| formula | symmetry | case | method | result |
|---|---|---|---|---|
| Al1 Bi1 Fe2 O6 | R3 | under uniaxial strain of +0.75% in the [0001] direction | GGA-PBEsol | lattice parameter along the a axis 5.188 angstrom; c-axis length 13.96 angstrom; density 6.792 g/cm3; average nearest-neighbor distance ⟨dNN⟩ 1.965 angstrom; d_min(O–first shell) 1.911 angstrom; longest O–X distance (X = first-shell neighbor) 2.120 angstrom |
| ordered AlP0.5As0.5 | R-3m | - | GGA-PBE | lattice parameter along the a axis 3.637 angstrom; c-axis length 18.27 angstrom; density 3.806 g/cm3; average nearest-neighbor distance ⟨dNN⟩ 2.568 angstrom; d_min(P–first shell) 2.542 angstrom; longest P–X distance (X = first-shell neighbor) 2.542 angstrom |
| Al3 Co4 Si1 | R3 | - | GGA-PBE | lattice parameter along the a axis 6.505 angstrom; c-axis length 7.783 angstrom; density 6.023 g/cm3; average nearest-neighbor distance ⟨dNN⟩ 2.345 angstrom; d_min(Al–first shell) 2.384 angstrom; longest Al–X distance (X = first-shell neighbor) 2.851 angstrom |
| Mo1 Se1 Te1 | P-3m1 | - | rev-vdW-DF2 | lattice parameter along the a axis 3.418 angstrom; c-axis length 13.56 angstrom; density 7.322 g/cm3; average nearest-neighbor distance ⟨dNN⟩ 2.611 angstrom; d_min(Se–first shell) 2.556 angstrom; longest Se–X distance (X = first-shell neighbor) 2.556 angstrom |